HSE12s run on cubic NbNiSn (space group No. 216) finished: compression modulus = 163 GPa
GGA-PBEsol run on rhombohedral SrCaNBr (space group No. 166) finished: compression modulus = 55 GPa
PET-OMat-S (machine-learned potential) run on tetragonal Fe8Co2AlSn (space group No. 139) finished: compression modulus = 115 GPa
GGA-PBEsol run on cubic cadmium(II) selenide (CdSe) (space group No. 225), under 2 GPa finished: compression modulus = 81 GPa [measured: CdSe (6-coordinate, Fm-3m): bulk modulus = 74 GPa (high-pressure phase)]